DFT results

crystal	symmetry	system	theory	result	experiment
Tl12NFBr8	P4/m	-	GGA-PBE	formation enthalpy -0.7 eV per atom	-
In2PI	R3m	at 2 GPa	PBE+D3(BJ)	cell parameter a 4.113 angstrom; c 25.37 angstrom; ρ_calc 5.194 g/cm^3; average nearest-neighbour interatomic distance 2.732 angstrom; d_min(I–first shell) 3.034 angstrom; maximum first-shell bond length around iodine 3.034 angstrom	-
2H-WS2	P63/mmc	-	r2SCAN+rVV10	effective mass of electrons 0.54 m_e	-
Heusler MnCo2Si	No. 225	-	PW91	mean density of states in a window of roughly ±0.2 eV centred on EF 0.294 states/eV per atom; average electron speed at the Fermi level 5.310 10⁵ m/s; DOS spin polarization near EF 99.79 %; highest spin magnetic moment among all atomic sites 3.051 μ_B	ordered moment 3.57 μB (Heusler, for Mn)
cubic caesium tin bromide	-	-	r²SCAN	bulk modulus B0 22 GPa	-
ordered Hf0.5Zr0.5N	No. 123	-	vdW-DF	mean density of states in a window of roughly ±0.2 eV centred on EF 0.333 states/eV per atom; average electron speed at the Fermi level 9.551 10⁵ m/s; Hill-averaged shear modulus GH 139.2 GPa; Young's modulus E in the Hill approximation 348.8 GPa; second-order elastic constant C11 413.2 GPa; second-order elastic constant C12 188.3 GPa	-
HfSSe	No. 156	-	PBE+D3(BJ)	second-order elastic constant C33 43.99 GPa; second-order elastic constant C44 12.73 GPa	-
ScInO3	No. 148	-	MACE-MPA-0 (machine-learned potential)	bulk modulus B0 121 GPa	-